First-principles data

cadmium palladium telluride CdPd17Te12 (#38) | MS-B86bl | density of states within about 0.4 eV of the Fermi level: 0.509 states/eV per atom
Ta5Mn4Rh (P4/mmm), (110) surface, 8.5 Å film | HSE06 | density of states within about 0.2 eV of the Fermi level: 0.442 states/eV per atom
iron palladium antimonide Fe2Pd8Sb (#12), (100)-oriented surface, 20.0 Å film | PBEsol | work function: 4.51 eV
beryllium zinc telluride Be3ZnTe4 (#215), Sb dopant on a Te site (Sb(Te)), 1 in 32 | PET-OMAD-S (machine-learned potential) | substitution energy: 1.38 eV
intermetallic MoRh4 (#12), Mn dopant on a Mo site (Mn(Mo)), 1 in 6 | HSE06 | substitution energy: -0.28 eV
intermetallic NiCu4 (#139), neutral vacant Cu site (Va(Cu)) (next to 8 Cu and 4 Ni), 25-atom cell | LDA | density of states within about 0.4 eV of the Fermi level: 0.696 states/eV per atom
Ga4CdSb4Se (#8), Sn dopant on a Sb site (Sn(Sb)) (site 2 of 4), 1 in 12 | r2SCAN | substitution energy: 0.88 eV
Hg6ZnCdTe8 (P1) | HSEsol (remark: doubtful: it includes the strain energy of another functional's geometry) | energy of mixing from Hg3ZnTe4 and Hg3CdTe4 in the Pc structure: 0.584 meV/atom
AlGa2PAs2 (#5), neutral vacant As site (Va(As)) (site 3 of 4), 48-atom cell, from the pure elements | PBEsol | formation energy: 3.34 eV
LaNa2SbTe2S2 (#10) | r2SCAN (remark: doubtful) | mean electron effective mass: 0.24 electron masses
MgMnCu2S4 (I-42m), (100) surface, 13.3 Å film | HSE06 (remark: doubtful: it includes the strain energy of another functional's geometry) | surface energy: 0.32 J/m²
intermetallic RhPt2Ga2 (#164), (10-10)-oriented surface, 10.7 Å film | HSE06 (remark: doubtful: it includes the strain energy of another functional's geometry) | surface energy: 2.00 J/m²
yttrium scandium indium nitride Y6ScInN8 (#10), P dopant on a N site (P(N)) (site 3 of 4), 1 in 16 | HSE06 | substitution energy: 1.77 eV
Sn3Si4C3 (#1), neutral vacant Si site (Va(Si)) (site 3 of 4), 30-atom cell | AM05 (remark: doubtful: a label or description may not fit the structure that was computed) | density of states within about 0.4 eV of the Fermi level: 0.211 states/eV per atom
Al3In4P5Sb2 (#8), neutral vacant In site (Va(In)) (site 3 of 4), 42-atom cell | r2SCAN (remark: doubtful: the moment doesn't fit the electron count, so bands are partly filled on this k-mesh) | net spin moment of the cell: 0.877 μB | largest spin moment on one atom: 0.106 μB
scandium sulfide Sc2S3 (#15), (010)-oriented surface, 16.3 Å film | r2SCAN | ionization potential: 5.92 eV
potassium magnesium tin telluride K2MgSnTe4 (#121) | r2SCAN | mean electron effective mass: 0.40 electron masses
palladium selenide Pd3Se2 (#63) | HSE06 | density of states within about 0.4 eV of the Fermi level: 0.454 states/eV per atom
AgCuGa2Se2Te2 (C2), Sb substituting for Te, 1 in 10 | r2SCAN | substitution energy: 1.11 eV
GaAl4P2Sb3 (Cm), (010) surface, 4.2 Å film | HSE03 | calculated smallest direct gap: 2.163 eV
NiSnBi (R-3m), (11-20) surface, 8.5 Å film | BEEF-vdW (remark: doubtful) | density of states within about 0.2 eV of the Fermi level: 0.494 states/eV per atom
S (C2221) | LDA | calculated band gap: 1.55 eV [expt.: S (Fddd): band gap = 2.65 eV (direct)]
PdNi2Si2 (P4/mbm), neutral Si vacancy, 30-atom cell | PBEsol | density of states within about 0.4 eV of the Fermi level: 0.312 states/eV per atom
Ga3In5Te2Se6 (#8) | PET-OMAD-S+D3(BJ) (machine-learned potential) | volume: 27.0 Å³ per atom